compound, case, functional, remark, harmonic frequency ω [cm⁻¹]
α-cristobalite SiO2(101) with 4.9 single silanols per nm², "band of the Hf-N stretch of N bonded to two C and Hf (mixed with the rock of CH3 bonded to N; symmetric N-C stretch of CH3 bonded to N; the higher in wavenumber of 2 such; one mode per cell) at the reacting site after the step O-H* + HfCp(NMe2)3 → O-Hf(C5H5)(NMe2)2* + HNMe2, 1.6 nm² cell", rev-vdW-DF2, such values missed their lab check in r2SCAN+rVV10; the product may have lower forms, 532